Calculated properties

[GFN1-xTB (tight binding)] In4SbAs3 (space group P-43m), +1% biaxial strain in the (001) plane: V/N = 30 Å^3/atom